Simulation summary

With r²SCAN+rVV10, we obtain for Y,Ce-codoped t-HfO2 (P42/nmc) with 6.25% Y and 3.12% Ce on the cation sublattice and 1.56% of O sites vacant for charge compensation (stress-free, Hf29Y2CeO63 SQS supercell, one configuration) (remark: the tetragonal cell is distorted, and is tetragonal only on average) a mean Z* of Y of 3.96 e, a mean Z* of Hf of 5.23 e, a mean Z* of Ce of 5.25 e and a mean Z* of O of -2.62 e.